Calculated properties

Within rev-vdW-DF2, the band of the O-H stretch of OH bonded to Ga (one mode per cell) at the reacting site after the step O-H* + O-ZnEt* → (O)2Zn* + C2H6 (earlier: ZnEt2 binds at O-H and loses Et as C2H6) on amorphous InGaZnO4 with 6.9 OH/nm² (cell area 1.2 nm²) (remark: such values missed their lab check in r2SCAN+rVV10; one small patch, and a learned potential made the glass; the product may have lower forms) is found to have a harmonic wavenumber of 3674 cm-1.
Within r2SCAN+rVV10, the band of the C-H stretch of CH bonded to two C and Ru (the higher in wavenumber of 2 such; 7 modes per cell) at the reacting site after the step Ru(EtCp)2 → C14H17Ru* + H* (Ru(EtCp)2 dissociates at a C-H bond of an ethyl's CH3) on Ir(111) with 0.25 ML of O in fcc hollows, (2×2) (cell area 1.0 nm²) (remark: such values missed their lab check in r2SCAN+rVV10; the product may have lower forms) is found to have a harmonic wavenumber (intensity-weighted mean) of 3223 cm-1, an anharmonic wavenumber (Morse estimate) of 3097 cm-1 and a harmonic wavenumber with D in place of H of 2394 cm-1.
Within r2SCAN+rVV10, the band of the C-C stretch of CH3 bonded to C (mixed with the C-C stretch of C bonded to three C and Ru; the lower in wavenumber of 2 such; one mode per cell) at the reacting site after the step Ru(dmbd)(CO)3 → Ru(dmbd)(CO)2* + CO* (dmbd = 2,3-dimethylbutadiene) on clean Mo(110) (cell area 1.1 nm²) (remark: such values missed their lab check in r2SCAN+rVV10; the product may have lower forms) is found to have a harmonic wavenumber of 728 cm-1 and a harmonic wavenumber with D in place of H of 645 cm-1.
The O–Ga complex (O_i–Ga_Si) in 4H-SiC (4H polytype, charge 0, Cs symmetry, local vibrational mode: the highest of 2, mainly a stretch of C-O) was studied in PBEsol at r2SCAN's lattice, where its harmonic wavenumber equals 1271 cm-1.
Within r2SCAN+rVV10, the band of the Si-H stretch of SiH bonded to three Ru (one mode per cell) at the reacting site before the step SiH3* → SiH2* + H* (earlier: SiH4 dissociates at its bond to H) on clean Ru(0001) (cell area 1.0 nm²) (remark: such values missed their lab check in r2SCAN+rVV10; other bonds also changed, which the equation doesn't show) is found to have a harmonic wavenumber of 2210 cm-1, an anharmonic wavenumber (Morse estimate) of 2130 cm-1 and a harmonic wavenumber with D in place of H of 1591 cm-1.
Within r2SCAN meta-GGA, the Zn–N complex (Zn_In–N_O) in bixbyite In2O3 (charge +4, C1 symmetry, further mode above the host's phonon bands: the highest of 3 calculated, largest on an O with 4 In as neighbours) (remark: the defect has a further local mode, which wasn't calculated) is found to have a harmonic wavenumber of 665 cm-1.
The band of the O-H stretch of weakly hydrogen-bonded OH bonded to Hf and Si (one mode per cell) at the reacting site after the step In-O-H* + HfCl4 → In-O-HfCl3* + HCl (earlier: InMe3 binds at O-H and loses Me as CH4, then H2O replaces the grafted group's Me with OH, releasing CH4 (twice)) on α-cristobalite SiO2(101) with 4.9 single silanols per nm² (1.6 nm² cell) was studied in DFT (PBEsol) (remark: such values missed their lab check in r2SCAN+rVV10; another conformer than in r2SCAN+rVV10; the product may have lower forms), where its harmonic wavenumber equals 3048 cm-1.
The F–Be complex (F_i–Be_Ga) in alpha-GaN (charge -1, Cs symmetry, local vibrational mode: the 3rd highest of 7, mostly of atoms other than the defect's F and Be) was studied in PBEsol at r2SCAN's lattice (remark: may lie within the host's longitudinal optical band), where its harmonic wavenumber equals 727 cm-1.
The band of the bend of OH bonded to two Hf (the 2nd highest in wavenumber of 4 such; one mode per cell) at the reacting site after the step O-H* + Si(nPr)Cl3 → O-Si(nPr)Cl2* + HCl on hydroxylated m-HfO2(-111) with 2.3 terminal and 2.3 bridging OH groups per nm² (cell area 1.3 nm²) was studied in DFT (PBEsol) (remark: such values missed their lab check in r2SCAN+rVV10; the product may have lower forms), where its harmonic wavenumber equals 1027 cm-1.
The vacancy–Si complex (V_O–Si_Y) in cubic Y2O3 (charge +2, C1 symmetry, local vibrational mode: the highest of 4) was studied in HSE06 at r2SCAN's lattice (remark: its lab check passed, but had no case like this), where its harmonic wavenumber equals 799 cm-1.
The band of the N-H stretch of hydrogen-bonded NH2 bonded to Hf and Si (one mode per cell) at the reacting site before the step N-HfCl3* + N2H4 → N-HfCl2(NHNH2)* + HCl (earlier: HfCl4 binds at N-H and loses Cl as HCl) on β-Si3N4(0001) surface terminated with 6.0 NH2 and 6.0 NH per nm² (cell area 1.5 nm²) was studied in DFT (PBEsol) (remark: such values missed their lab check in r2SCAN+rVV10), where its harmonic wavenumber equals 3163 cm-1.
The vacancy–B complex (V_Mg–B_Mg) in periclase (MgO) (charge -1, Cs symmetry, local vibrational mode: the 4th highest of 4) was studied in r2SCAN meta-GGA (remark: its lab check passed, but had no case like this; may lie within the host's longitudinal optical band), where its harmonic wavenumber equals 742 cm-1 and its harmonic wavenumber (¹⁰B in place of ¹¹B at the defect's B) equals 761 cm-1.